Calculated properties

Within DFT-PBEsol, a neutral Al-on-As antisite defect (Al_{As}) (site 6 of 7) in Ga3Al5As7Sb in No. 8 (32 atoms per supercell) (remark: doubtful: the moment doesn't fit the electron count, so bands are partly filled on this k-mesh) is found to have a net magnetic moment of the simulation cell (spin only) of 0.766 Bohr magnetons and a largest on-site spin moment of 0.116 Bohr magnetons.
Ta2Ga2O2BrCl7 in No. 1 was studied in SG4 (remark: doubtful: it includes the strain energy of another functional's geometry), where its mixing energy relative to TaGaOCl4 and TaGaOBr4 in the C2 structure equals -0.853 meV atom⁻¹.
Within DFT-PBEsol, Ba5SrSO5 in No. 8 is found to have an electron band mass of 0.56 m0.
D022 NbAl3 was studied in DFT-PBEsol, where its volume equals 15.7 Å3/atom.
Within hybrid DFT (HSE06), Ga-site Al (Al_{Ga}) in Mg2AgGaTe4 in No. 121 (sublattice concentration 1/4) (remark: doubtful: it includes the strain energy of another functional's geometry) is found to have a ΔE_sub of -0.43 eV.
rock salt NpTe was studied in DFT (r2SCAN), where its computed energy band gap equals 0.00 eV.
Si-site Re (Re_{Si}) in SiO2 in No. 182 (with 25% rhenium) was studied in LAK (remark: doubtful: differences from other cells or methods may come from unequal k-meshes, smearings or other settings), where its largest on-site spin moment equals 0.830 Bohr magnetons.
Within SOGGA11, Cd substituting for Ti in Ti3InN in R-3m (1 in 21) is found to have a computed E_LUMO − E_HOMO of 0.000 eV.
HfZr2MoC4 in No. 2 was studied in DFT (r2SCAN), where its DOS within ~0.4 eV of EF equals 0.318 states/eV per atom.
Within DFT (r2SCAN), Ti2TaGe2(100) in No. 127 (film thickness 6.8 Å) is found to have a vacuum work function of 4.16 eV.
In-site Sn (Sn_{In}) (site 4 of 4) in In4Se3S in No. 25 (sublattice concentration 1/16) was studied in r²SCAN+D3(BJ), where its a equals 4.001 Å, its cell length b equals 16.75 Å, its cell length c equals 6.941 Å, its average of the 4 shortest interatomic distances from the doping site equals 2.731 Å and its relative change in mean atomic volume equals 0.860 %.
Within MS1, Ta-site W (W_{Ta}) (site 1 of 2) in Ta2TiSiC4 in No. 156 (sublattice concentration 1/8) is found to have a DOS within ~0.4 eV of EF of 0.392 states/eV per atom.